Simulation summary

formula, symmetry, system, theory, specific surface energy [J/m2]
Ca3Mg2Cu2As4, P-3m1, "(10-12) surface plane, terminated by half a layer of Ca over Cu", r2SCAN meta-GGA, 0.79